LAK on r2SCAN geometries predicts that an O atom (bonded to 1 In and 2 Ga; 3.35 Å from the defect) at interstitial H (charge -1; as a hydroxyl; nearest metals Ga at 2.5 Å, Ga at 2.7 Å, In at 2.7 Å, Ga at 3.3 Å and Zn at 3.3 Å) in amorphous InGaZnO4 of low density (5.24 g/cm³) (remark: such values missed their lab check; a learned potential made the glass; metals trap two of the electrons, and in HSE06 such forms are almost never as stable as charge +1; includes a lasting rearrangement of the glass) has a quadrupole coupling C_Q of ¹⁷O of 4.26 MHz.